InGaZnO₄ (amorphous, low density, 5.53 g/cm³), O atom (bonded to 3 Ga; 2.58 Å from the defect) at interstitial H (charge -1; as H on metal; nearest metals Ga at 1.7 Å, Ga at 2.0 Å, Zn at 2.9 Å, Ga at 2.9 Å and Ga at 3.4 Å)
functional: HSE06 on r2SCAN geometries
remark: such values missed their lab check; a learned potential made the glass; usually not the lowest form at this charge; includes a lasting rearrangement of the glass
¹⁷O quadrupole coupling constant (C_Q): 5.28 MHz